First-principles data

BaPdPtGa3 (Cmcm, orthorhombic) / r²SCAN / unsigned quadrupole coupling constant (QCC) of Pd: 56.0 MHz / highest Pd NQR frequency: 14.9 MHz
NaTl3Mo2O8 (P-3m1) / r²SCAN / unsigned quadrupole coupling constant (QCC) of Mo: 0.704 MHz / highest Mo NQR frequency: 0.211 MHz
kröhnkite-type Na2Mn(SO4)2·2H2O / r²SCAN+U / unsigned quadrupole coupling constant (QCC) of Mn: 26.0 MHz / highest Mn NQR frequency: 7.09 MHz / electric field gradient Vzz at S: -1.22 ×10²¹ V/m² / ηQ(S): 0.59 / unsigned quadrupole coupling constant (QCC) of S: 2.05 MHz / highest S NQR frequency: 1.08 MHz
TaOI2Br (C2/m, monoclinic) / r²SCAN+rVV10 / unsigned quadrupole coupling constant (QCC) of O: 0.390 MHz / highest O NQR frequency: 0.111 MHz / electric field gradient Vzz at Br: 17.7 ×10²¹ V/m² / ηQ(Br): 0.83 / unsigned quadrupole coupling constant (QCC) of Br: 132 MHz / highest Br NQR frequency: 73.2 MHz